Simulation summary

Formula & Symmetry & Case & Theory & Remark & Result \\
\hline
In4GeSb2Te & I-42m, #121 & electrons & r2SCAN + SOC & The undoped crystal's own electrons and holes change the coefficient by 10 μV/K or more up to 10¹⁸ per cm³ at 600 K and up to 10¹⁹ at 900 K, and the second set's often at heavier doping and lower temperature too. Those values hang on the gap, and on giving electrons and holes the same relaxation time. r2SCAN usually makes a gap too narrow. HSE06 gives these bands a gap of 0.22 eV & (S²σ/τ)_max at T = 300 K 0.51 ×10¹⁰ W/(m K² s); (S²σ/τ)_max at T = 600 K 3.5 ×10¹⁰ W/(m K² s); (S²σ/τ)_max at T = 900 K 11 ×10¹⁰ W/(m K² s) \\
Cs3OCl & Pnma & holes & r2SCAN + SOC & The holes are so heavy that they may hop rather than move in bands, which the calculation assumes & (S²σ/τ)_max at T = 300 K 8.7 ×10¹⁰ W/(m K² s); (S²σ/τ)_max at T = 600 K 10 ×10¹⁰ W/(m K² s); (S²σ/τ)_max at T = 900 K 11 ×10¹⁰ W/(m K² s) \\
ZrTi2Ni4As4 & Pm & holes & r2SCAN + SOC & The undoped crystal's own electrons and holes change the coefficient by 10 μV/K or more up to 10²¹ per cm³ at 300 K, up to 10²¹ at 600 K and up to 10²¹ at 900 K, and the second set's often at heavier doping and lower temperature too. Those values, of which some even have their sign reversed, hang on the overlap, and on giving electrons and holes the same relaxation time. r2SCAN can close a real gap. HSE06 gives these bands no gap & (S²σ/τ)_max at T = 300 K 1.7 ×10¹⁰ W/(m K² s); (S²σ/τ)_max at T = 600 K 1.5 ×10¹⁰ W/(m K² s); (S²σ/τ)_max at T = 900 K 0.60 ×10¹⁰ W/(m K² s) \\
Rb6Si2O7 & P21/c, #14 & electrons & HSE06 + SOC & - & (S²σ/τ)_max at T = 300 K 2.7 ×10¹⁰ W/(m K² s); (S²σ/τ)_max at T = 600 K 7.5 ×10¹⁰ W/(m K² s); (S²σ/τ)_max at T = 900 K 14 ×10¹⁰ W/(m K² s) \\
chalcopyrite MgSiN2 & - & electrons & HSE06 + SOC & - & (S²σ/τ)_max at T = 300 K 2.7 ×10¹⁰ W/(m K² s); (S²σ/τ)_max at T = 600 K 7.6 ×10¹⁰ W/(m K² s); (S²σ/τ)_max at T = 900 K 14 ×10¹⁰ W/(m K² s) \\
KNaTe & Pnma, #62 & electrons & r2SCAN + SOC & - & (S²σ/τ)_max at T = 300 K 2.0 ×10¹⁰ W/(m K² s); (S²σ/τ)_max at T = 600 K 5.4 ×10¹⁰ W/(m K² s); (S²σ/τ)_max at T = 900 K 9.6 ×10¹⁰ W/(m K² s) \\
K3NO4 & Pnma, #62 & holes & r2SCAN + SOC & The holes are so heavy that they may hop rather than move in bands, which the calculation assumes & (S²σ/τ)_max at T = 300 K 7.6 ×10¹⁰ W/(m K² s); (S²σ/τ)_max at T = 600 K 6.4 ×10¹⁰ W/(m K² s); (S²σ/τ)_max at T = 900 K 5.4 ×10¹⁰ W/(m K² s) \\
BaS3 & P-421m, #113 & holes & r2SCAN + SOC & - & (S²σ/τ)_max at T = 300 K 11 ×10¹⁰ W/(m K² s); (S²σ/τ)_max at T = 600 K 31 ×10¹⁰ W/(m K² s); (S²σ/τ)_max at T = 900 K 41 ×10¹⁰ W/(m K² s) \\
NdVO4 & I41/amd & electrons & HSE06 & - & (S²σ/τ)_max at T = 300 K 4.2 ×10¹⁰ W/(m K² s); (S²σ/τ)_max at T = 600 K 11 ×10¹⁰ W/(m K² s); (S²σ/τ)_max at T = 900 K 20 ×10¹⁰ W/(m K² s) \\
CaCN2 & R-3m & holes & r2SCAN + SOC & - & (S²σ/τ)_max at T = 300 K 11 ×10¹⁰ W/(m K² s); (S²σ/τ)_max at T = 600 K 30 ×10¹⁰ W/(m K² s); (S²σ/τ)_max at T = 900 K 52 ×10¹⁰ W/(m K² s) \\
Cu2CdSnTe2Se2 & Fmm2 & electrons & r2SCAN + SOC & The undoped crystal's own electrons and holes change the coefficient by 10 μV/K or more up to 10¹⁹ per cm³ at 300 K, up to 10¹⁹ at 600 K and up to 10²⁰ at 900 K, and the second set's often at heavier doping and lower temperature too. Those values hang on the overlap, and on giving electrons and holes the same relaxation time. r2SCAN can close a real gap. HSE06 gives these bands a gap of 0.39 eV & (S²σ/τ)_max at T = 300 K 2.2 ×10¹⁰ W/(m K² s); (S²σ/τ)_max at T = 600 K 6.8 ×10¹⁰ W/(m K² s); (S²σ/τ)_max at T = 900 K 14 ×10¹⁰ W/(m K² s) \\
K2SbF5 & Cmcm, #63 & electrons & r2SCAN + SOC & - & (S²σ/τ)_max at T = 300 K 6.9 ×10¹⁰ W/(m K² s); (S²σ/τ)_max at T = 600 K 20 ×10¹⁰ W/(m K² s); (S²σ/τ)_max at T = 900 K 34 ×10¹⁰ W/(m K² s) \\
ScAl(BO3)2 & R-3, #148 & holes & HSE06 + SOC & - & (S²σ/τ)_max at T = 300 K 18 ×10¹⁰ W/(m K² s); (S²σ/τ)_max at T = 600 K 47 ×10¹⁰ W/(m K² s); (S²σ/τ)_max at T = 900 K 59 ×10¹⁰ W/(m K² s) \\
Ca2Sn & Pnma, #62 & holes & HSE06 + SOC & - & (S²σ/τ)_max at T = 300 K 3.8 ×10¹⁰ W/(m K² s); (S²σ/τ)_max at T = 600 K 9.4 ×10¹⁰ W/(m K² s); (S²σ/τ)_max at T = 900 K 14 ×10¹⁰ W/(m K² s) \\
Ga2AlTe3 & C2/m, #12 & holes & HSE06 + SOC & - & (S²σ/τ)_max at T = 300 K 6.8 ×10¹⁰ W/(m K² s); (S²σ/τ)_max at T = 600 K 14 ×10¹⁰ W/(m K² s); (S²σ/τ)_max at T = 900 K 22 ×10¹⁰ W/(m K² s) \\
Mg2ZnSe2S & Cmc21 & holes & r2SCAN + SOC & - & (S²σ/τ)_max at T = 300 K 6.8 ×10¹⁰ W/(m K² s); (S²σ/τ)_max at T = 600 K 20 ×10¹⁰ W/(m K² s); (S²σ/τ)_max at T = 900 K 33 ×10¹⁰ W/(m K² s) \\
BaTaF7 & P21/m, #11 & electrons & r2SCAN + SOC & The electrons are so heavy that they may hop rather than move in bands, which the calculation assumes & (S²σ/τ)_max at T = 300 K 3.0 ×10¹⁰ W/(m K² s); (S²σ/τ)_max at T = 600 K 2.1 ×10¹⁰ W/(m K² s); (S²σ/τ)_max at T = 900 K 1.6 ×10¹⁰ W/(m K² s) \\
ScAlF6 & Fm-3m, #225 & electrons & HSE06 + SOC & The electrons are so heavy that they may hop rather than move in bands, which the calculation assumes & (S²σ/τ)_max at T = 300 K 17 ×10¹⁰ W/(m K² s); (S²σ/τ)_max at T = 600 K 14 ×10¹⁰ W/(m K² s); (S²σ/τ)_max at T = 900 K 11 ×10¹⁰ W/(m K² s) \\
brannerite-type CdV2O6 & - & electrons & r2SCAN + SOC & - & (S²σ/τ)_max at T = 300 K 24 ×10¹⁰ W/(m K² s); (S²σ/τ)_max at T = 600 K 38 ×10¹⁰ W/(m K² s); (S²σ/τ)_max at T = 900 K 40 ×10¹⁰ W/(m K² s) \\
YMgIn & P-62m, #189 & electrons & HSE06 + SOC & - & (S²σ/τ)_max at T = 300 K 2.0 ×10¹⁰ W/(m K² s); (S²σ/τ)_max at T = 600 K 7.6 ×10¹⁰ W/(m K² s); (S²σ/τ)_max at T = 900 K 13 ×10¹⁰ W/(m K² s) \\
SnO2 & Pbcn, #60 & holes & r2SCAN + SOC & - & (S²σ/τ)_max at T = 300 K 9.3 ×10¹⁰ W/(m K² s); (S²σ/τ)_max at T = 600 K 16 ×10¹⁰ W/(m K² s); (S²σ/τ)_max at T = 900 K 18 ×10¹⁰ W/(m K² s) \\
Sr6YGa(BO3)6 & R-3, #148 & electrons & r2SCAN + SOC & - & (S²σ/τ)_max at T = 300 K 3.0 ×10¹⁰ W/(m K² s); (S²σ/τ)_max at T = 600 K 8.1 ×10¹⁰ W/(m K² s); (S²σ/τ)_max at T = 900 K 14 ×10¹⁰ W/(m K² s) \\
LiIrSn4 & I4/mcm, #140 & holes & HSE06 + SOC & - & (S²σ/τ)_max at T = 300 K 8.0 ×10¹⁰ W/(m K² s); (S²σ/τ)_max at T = 600 K 12 ×10¹⁰ W/(m K² s); (S²σ/τ)_max at T = 900 K 11 ×10¹⁰ W/(m K² s) \\
Zn4TeSe3 & R3m & holes & r2SCAN + SOC & The undoped crystal's own electrons and holes change the coefficient by 10 μV/K or more up to 10¹⁸ per cm³ at 900 K, and the second set's often at heavier doping and lower temperature too. Those values hang on the gap, and on giving electrons and holes the same relaxation time. r2SCAN usually makes a gap too narrow. HSE06 gives these bands a gap of 1.24 eV & (S²σ/τ)_max at T = 300 K 3.8 ×10¹⁰ W/(m K² s); (S²σ/τ)_max at T = 600 K 6.7 ×10¹⁰ W/(m K² s); (S²σ/τ)_max at T = 900 K 9.3 ×10¹⁰ W/(m K² s) \\
ordered RuSb0.5As1.5 & Pm, #6 & electrons & r2SCAN + SOC & The undoped crystal's own electrons and holes change the coefficient by 10 μV/K or more up to 10¹⁸ per cm³ at 300 K, up to 10¹⁹ at 600 K and up to 10²⁰ at 900 K, and the second set's often at heavier doping and lower temperature too. Those values, of which some even have their sign reversed, hang on the gap, and on giving electrons and holes the same relaxation time. r2SCAN usually makes a gap too narrow. HSE06 gives these bands a gap of 0.64 eV & peak thermoelectric power factor per relaxation time at 300 K for a thermopower magnitude of 100 μV/K or more 10 ×10¹⁰ W/(m K² s) \\
CdSbP & C2, #5 & electrons & r2SCAN + SOC & The undoped crystal's own electrons and holes change the coefficient by 10 μV/K or more up to 10¹⁸ per cm³ at 600 K and up to 10¹⁹ at 900 K, and the second set's often at heavier doping and lower temperature too. Those values hang on the gap, and on giving electrons and holes the same relaxation time. r2SCAN usually makes a gap too narrow. HSE06 gives these bands a gap of 0.69 eV & (S²σ/τ)_max at T = 300 K 4.4 ×10¹⁰ W/(m K² s); (S²σ/τ)_max at T = 600 K 15 ×10¹⁰ W/(m K² s); (S²σ/τ)_max at T = 900 K 30 ×10¹⁰ W/(m K² s) \\
alpha-Bi2Mo3O12 & - & electrons & HSE06 & - & (S²σ/τ)_max at T = 300 K 8.7 ×10¹⁰ W/(m K² s); (S²σ/τ)_max at T = 600 K 15 ×10¹⁰ W/(m K² s); (S²σ/τ)_max at T = 900 K 16 ×10¹⁰ W/(m K² s) \\
Cu2BeSnSe4 & I-4 & holes & HSE06 + SOC & - & (S²σ/τ)_max at T = 300 K 12 ×10¹⁰ W/(m K² s); (S²σ/τ)_max at T = 600 K 38 ×10¹⁰ W/(m K² s); (S²σ/τ)_max at T = 900 K 65 ×10¹⁰ W/(m K² s) \\
CuHg2AlSe4 & I-4, #82 & electrons & HSE06 + SOC & - & (S²σ/τ)_max at T = 300 K 1.2 ×10¹⁰ W/(m K² s); (S²σ/τ)_max at T = 600 K 3.1 ×10¹⁰ W/(m K² s); (S²σ/τ)_max at T = 900 K 5.7 ×10¹⁰ W/(m K² s) \\
In2P2O7 & P21/c & electrons & HSE06 + SOC & - & (S²σ/τ)_max at T = 300 K 7.3 ×10¹⁰ W/(m K² s); (S²σ/τ)_max at T = 600 K 16 ×10¹⁰ W/(m K² s); (S²σ/τ)_max at T = 900 K 19 ×10¹⁰ W/(m K² s) \\
In2GaAs3 & I-4m2, #119 & electrons & HSE06 + SOC & - & (S²σ/τ)_max at T = 300 K 0.71 ×10¹⁰ W/(m K² s); (S²σ/τ)_max at T = 600 K 2.0 ×10¹⁰ W/(m K² s); (S²σ/τ)_max at T = 900 K 4.0 ×10¹⁰ W/(m K² s) \\
InAlO3 & P63/mmc & holes & HSE06 + SOC & - & (S²σ/τ)_max at T = 300 K 28 ×10¹⁰ W/(m K² s); (S²σ/τ)_max at T = 600 K 60 ×10¹⁰ W/(m K² s); (S²σ/τ)_max at T = 900 K 76 ×10¹⁰ W/(m K² s) \\